{"formula": "outward diffusive transport of F at the mixed Ni–Si termination of NiSi(010)", "case": "axes b < a < c, the most weakly bound atom of an adsorbed layer of 10.4 F atoms/nm² (6 per cell), with the others left on the surface, from its most stable site up to 2.15 Å deep to that on the surface", "xc": "rev-vdW-DF2", "remark": "not checked against measurements; a whole plane shifted sideways, so it may depend on the slab's size; metastable, as a structure with a displaced host atom lies lower; only for the fall into a nearer minimum, so the whole way out may be far slower; the saddle leads to a state with a displaced host atom", "frequency factor at 300 °C [s⁻¹]": 5e+12}